DFT results

| Compound | Space group | System | Method | Remark | Result |
|---|---|---|---|---|---|
| Zr2GaSb3 | P-4m2 | - | GAM | - | density of states within about 0.4 eV of the Fermi level 0.409 states/eV per atom |
| In2La3 | Immm, #71 | - | MACE-MPA-0 (machine-learned potential) | - | bulk modulus 38 GPa |
| Ga4Mn3 | R-3m, #166 | - | HISS | - | density of states within about 0.2 eV of the Fermi level 0.197 states/eV per atom; spin polarisation near the Fermi level 13.45 %; largest spin moment on one atom 3.878 μB |
| Ag2Cu | P4/nmm | Pt substituting for Ag (13-fold site), 1 in 16 | PBEsol | - | density of states within about 0.4 eV of the Fermi level 0.284 states/eV per atom |
| CuSnZr (11-20) surface | P63mc, #186 | slab thickness = 6.6 Å | PBEsol | - | calculated band gap 0.0 eV |
| Mg4Pt2GaSi | P-6m2 | (11-20) surface, 6.5 Å film | HSE06 | - | density of states within about 0.2 eV of the Fermi level 0.420 states/eV per atom |
| LiO2V | I41/amd, #141 | point defect Li_V^0, calculated in a cell of 32 atoms | PBEsol | - | density of states within about 0.4 eV of the Fermi level 0.456 states/eV per atom; spin polarisation near the Fermi level -0.29 %; net spin moment of the cell 1.473 μB; largest spin moment on one atom 1.077 μB |
| ordered Ba0.5Sr0.5Te | P4/mmm, #123 | point defect V_Te^0 (next to 2 Ba and 4 Sr), calculated in a cell of 32 atoms | r2SCAN | - | mean outward shift of the defect site's first shell of neighbours -0.020 Å; largest shift of a host atom 0.103 Å |
| BiP2S2Sb | P1, #1 | - | r²SCAN+D3(BJ) | doubtful: the cell and its end members may not have kept one structure | energy of mixing from SbPS and BiPS in the P1 structure -0.283 meV/atom |
| Ta3V2C5 | - | (100) film, about 9 Å thick ({211} on the underlying cubic axes), with Hf for the outermost Ta | HSE06 | - | density of states within about 0.2 eV of the Fermi level 0.353 states/eV per atom |
| C5Si3TaTi | P3m1, #156 | point defect Li_i^0, calculated in a cell of 40 atoms | HSE06 | - | density of states within about 0.4 eV of the Fermi level 0.143 states/eV per atom |
| 4M-yttrium fluoroselenide | - | point defect P_Se (site 4 of 4), substitution level 1/16 | PBEsol | doubtful | net spin moment of the cell 0.333 μB; largest spin moment on one atom 0.147 μB |